Calculated properties

Task: estimate the DFT-r2SCAN result for Sr2Cu15Ga2 [#166].
Answer: unscreened plasma energy of the conduction electrons 4.66 eV, smallest principal Drude plasma energy ħω_p 4.43 eV, lowest bulk plasmon energy 10.31 eV, localised surface plasmon Q factor (−ε1/ε2) for 633 nm light 1.0, solar absorptance at zero transmittance 25 % and VLT (10 nm film) 32 %

Task: estimate the r2SCAN+U result for KV4O10 [Cmcm].
Answer: unscreened plasma energy of the conduction electrons 0.93 eV, smallest principal Drude plasma energy ħω_p 0.01 eV, lowest bulk plasmon energy 0.70 eV, interband absorption onset energy 1.83 eV, extent of the optically clear region above the plasmon energy 1.13 eV and solar absorptance at zero transmittance 82 %

Task: estimate the DFT-r2SCAN result for Fe4CoGa [P4/mmm].
Answer: unscreened plasma energy of the conduction electrons 5.58 eV, smallest principal Drude plasma energy ħω_p 5.49 eV, lowest bulk plasmon energy 16.60 eV, localised surface plasmon Q factor (−ε1/ε2) for 633 nm light 0.11, solar absorptance at zero transmittance 38 % and VLT (10 nm film) 24 %

Q: What does DFT-r2SCAN give for Ta3Ga2 [#127]?
A: The unscreened plasma energy of the conduction electrons is 3.90 eV, the smallest principal Drude plasma energy ħω_p is 3.25 eV, the lowest bulk plasmon energy is 19.95 eV, the solar absorptance at zero transmittance is 46 %, the VLT (10 nm film) is 26 % and the hyperbolic window width is 0.00 eV.